Sc2InC in P63/mmc was studied in DFT-r2SCAN, where its real relative permittivity (n² − k²) at 633 nm equals 0.28 and its imaginary part of the dielectric function at 633 nm equals 12. Within DFT-r2SCAN, LaRhPdSb2 in P4/nmm is found to have a real relative permittivity (n² − k²) at 633 nm of 2.1 and an imaginary part of the dielectric function at 633 nm of 10. La2ZnAs4 in I-4m2 was studied in DFT-r2SCAN, where its real relative permittivity (n² − k²) at 633 nm equals 5.7 and its imaginary part of the dielectric function at 633 nm equals 7.4. Within DFT-r2SCAN, LaNi3Si2 in P63/mmc is found to have a real relative permittivity (n² − k²) at 633 nm of 0.45 and an imaginary part of the dielectric function at 633 nm of 14.